CaLa2Te4 (R-3m)
functional: DFT-PBE
volume: 39.7 A^3/atom

La2MnPdO6 (P21/c)
functional: DFT-r2SCAN
maximum local magnetic moment: 2.57 Bohr magnetons
saturation magnetisation μ_0M_s: 0.00 T
lowest energy among non-FM spin configurations, referenced to FM: -2 meV per magnetic atom